Simulation summary

With transition-state theory on optB88-vdW//r²SCAN+rVV10, we obtain for the reaction O-H* + RuCp2 → O-Ru(C5H5)* + CpH (RuCp2 = bis(cyclopentadienyl)ruthenium) at a full inhibitor layer of butylphosphonic acid (bound by BuPO3H2 + OH* → PC4H10O3* + H2O; 3.4 per nm²) on amorphous SiO2 surface with an OH density of 4.1 nm⁻² (1.45 nm² supercell, gas pressure 10 Pa) (remark: not checked against measurements; a structure isn't fully relaxed; from a constrained structure, not a true saddle; one patch of a glass that a learned potential made; the slab has a lower form; with estimated vibrations) a log10[k(250 °C)/s⁻¹] for the adsorbed precursor state reacting of -52.6.